Computed values

We ran DFT-r2SCAN on the Sc-Ti-Al compound ScTiAl6 [P-6m2, No. 187] and found that its nearest neighbours (Al–Al) is 2.71 Å, its nearest neighbours (Sc–Al) is 2.84 Å and its nearest neighbours (Ti–Al) is 2.84 Å.
When the Ni-Pd-Pt compound Ni6PdPt12 [R-3, No. 148] is calculated with DFT-r2SCAN, the plasma frequency is 3.35 eV, the rms Fermi velocity is 2.32 ×10⁵ m/s, the resistivity times mean free path is 12.8 ×10⁻¹⁶ Ω m², the lowest plasma frequency is 3.26 eV, the highest plasma frequency is 3.54 eV and the resistivity times mean free path along best axis is 12.7 ×10⁻¹⁶ Ω m².
We ran DFT-r2SCAN on the titanium manganese zinc carbide Ti4Mn2Zn3C3 [C2/c, No. 15] and found that its volume is 13 Å³/atom.
We ran DFT-r2SCAN on the manganese nickel arsenide MnNiAs4 [P2/m, No. 10] and found that its log moment slope with log volume is 2.07 and its hydrostatic bulk modulus is 74.6 GPa.